| Formula | Symmetry | Functional | Spin splitting of the valence band [meV] | Valence-band spin-splitting coefficient α [eV Å] | Conduction-band spin splitting [meV] | Conduction-band spin-splitting constant α [eV Å] |
|---|---|---|---|---|---|---|
| Ag<sub>3</sub>SF | No. 14 | r2SCAN with spin–orbit coupling | 0.00 | 0.00 | 0.00 | 0.00 |
| Sr<sub>2</sub>GeBr<sub>6</sub> | No. 14 | r2SCAN with spin–orbit coupling | 0.00 | 0.00 | 0.00 | 0.00 |
| BaPdF5 | P-1 | r2SCAN with spin–orbit coupling | 0.00 | 0.00 | 0.00 | 0.00 |
| Cs<sub>2</sub>(OH)F | No. 11 | r2SCAN with spin–orbit coupling | 0.00 | 0.00 | 0.00 | 0.00 |
| Cs2Zn(SO4)2·6H2O | P21/c | r2SCAN with spin–orbit coupling | 0.00 | 0.00 | 0.00 | 0.00 |
| Ba<sub>3</sub>Sr<sub>2</sub>CaTe<sub>6</sub> | No. 12 | r2SCAN with spin–orbit coupling | 0.00 | 0.00 | 0.00 | 0.00 |
| BaSr<sub>2</sub>OsO<sub>6</sub>(O<sub>2</sub>) | No. 10 | r2SCAN with spin–orbit coupling | 0.00 | 0.00 | 0.00 | 0.00 |
| Ba<sub>3</sub>As<sub>2</sub>S<sub>8</sub> | No. 164 | r2SCAN with spin–orbit coupling | 0.00 | 0.00 | 0.00 | 0.00 |